Calculated properties

a Si dangling bond (backed by three Si) near the interface of HfO2/SiO2 on Si(001), 0.6 Å into the Si from interface 4, the lower (001) face of Si against SiO2, total charge 0, reaction: Si• + NH3 → Si-NH2 + H by DFT-r2SCAN (remark: one path at one site in one model; the released atom ends up bonded, not free; the bonds that change differ from those named; not checked against measurements) -> initial-state energy relative to the isolated neutral dangling bond and gas-phase NH3 -0.16 eV, transition-state energy, ETS, with the bare neutral dangling bond and NH3 in the gas phase as the energy zero 1.18 eV